B3LYP-D4/C-PCM gives the first intermediate of Zr–O bond scission in Zr(OH)3-OZr(OH)3 (ZrO2 cluster model) by HF in water (2 further explicit waters, etchant at 1 mol/L, a path on which the metal first binds the new group; at this point: with the bond whole and a new group other than water on the metal) a Zr(central)–O(leaving) bond length of 1.981 Å, a new Zr–F bond length of 2.015 Å and a new bond–leaving group bond angle of 103 degrees. B3LYP-D4/C-PCM gives the first intermediate in the aqueous cleavage of the Zr-O bond of Zr(OH)3-OZr(OH)3 (a cluster model of ZrO2) by acetic acid (3 further explicit waters, etchant at 1 mol/L, a path on which the metal first binds the new group; at this point: with the bond whole and a new group other than water on the metal) a Zr(central)–O(leaving) bond length of 2.183 Å. B3LYP-D4/C-PCM predicts that the second transition state in the aqueous cleavage of the Zr-O bond of Zr(OH)3-OSi(OH)3 (a cluster model of a silicate of Zr) by HF with H3O⁺ (3 further explicit waters, etchant at 1 mol/L, its parts already together, a path on which the metal first binds the new group; at this point: 3 H transfers) has a Zr(central)–O(leaving) bond length of 2.216 Å and a magnitude of the imaginary frequency ν‡ of 641 cm-1. B3LYP-D4/C-PCM gives the second transition state in the aqueous cleavage of the Zr-O bond of Zr(OH)3-OZr(OH)3 (a cluster model of ZrO2) by two HF (3 further explicit waters, etchant at 1 mol/L, its parts already together, a path on which the metal first binds the new group; at this point: H transfer) (remark: the vibrations don't confirm a saddle) a Zr(central)–O(leaving) bond length of 2.043 Å. B3LYP-D4/C-PCM predicts that the second transition state in the aqueous cleavage of the Zr-O bond of Zr(OH)3-OZr(OH)3 (a cluster model of ZrO2) by HF2⁻ (6 further explicit waters, etchant at 1 mol/L, a path on which the metal first binds the new group; at this point: Zr-F forms) has a Zr(central)–O(leaving) bond length of 2.139 Å, a magnitude of the imaginary frequency ν‡ of 62 cm-1, a forming Zr–F bond distance of 2.780 Å and an entering group–reaction centre–leaving group angle of 62 degrees.